Task: estimate the r2SCAN result for the Cu_{Ta} defect in Ta₄N₅ (space group I4/m).
Answer: Cu Bader charge 0.73 e, local magnetic moment on Cu 0.0 μ_B, relaxation volume ΔV_rel 1.0 Å³ and shortest Cu-N interatomic distance 1.92 angstrom

Q: What does r2SCAN on r2SCAN+rVV10 geometries give for a surface Cu atom (bonded to 9 Cu, and to S of the adsorbate; level with the adsorbate-free surface's top heavy atom; one of 3 alike) beside adsorbed atomic S on bare Cu(111) (coverage 1.14 per nm²)?
A: The ground-state Bader charge of Cu is 0.13 e and the Bader charge on Cu in the core-hole state, including the charge of the hole is 0.62 e.